derived from the RPA on formation and cohesion (on PBEsol's orbitals) predicts that ScBeSi (space group P63/mmc) has a heat of formation per weight by the RPA of 2.124 kJ/g.
HSE06 under pressure (with r²SCAN's cells and pressures) gives α-NaFeO2-type SrHfN$_{2}$ a least direct HSE06 gap's slope with the logarithm of the volume of 2.07 eV.
r2SCAN predicts that orthorhombic Mo$_{2}$MnB$_{3}$ (space group Cmcm, orthorhombic) has a bulk modulus of 275 GPa.
HSEsol predicts that tetragonal BaAg$_{2}$S$_{2}$ (space group I4/mmm, tetragonal) has a net moment of 0.00 μB per atom.
r2SCAN gives orthorhombic HfFeH$_{3}$ (space group Cmcm, orthorhombic) a theoretical least direct gap of 0.52 eV.
HSE06 predicts that orthorhombic Ba(XeF$_{2}$)$_{5}$(AsF$_{6}$)$_{2}$ (space group Fmmm, orthorhombic) has a volume of 19.7 Å³ per atom.
r²SCAN+U predicts that triclinic Na$_{4}$Co$_{3}$F$_{12}$ (space group P$\bar{1}$, triclinic) has an energy of formation of -2.57 eV per atom.
HSE06 predicts that Mg2HF3 (space group C2/m) has an energy of formation of -2.78 eV per atom.
r2SCAN gives tetragonal HfNi$_{2}$B$_{2}$ (space group I4/mmm, tetragonal) a theoretical band gap of 0.00 eV.
r²SCAN+rVV10 predicts that tetragonal RbYS$_{4}$ (space group P4/nbm, tetragonal) has a net moment of 0.00 μB per atom.
r2SCAN predicts that MgPtGe (space group Pnma) (no spin) has an energy of formation of -0.65 eV per atom.
r2SCAN gives cubic SrIrSi (space group P2$_{1}$3, cubic) a theoretical band gap of 0.00 eV.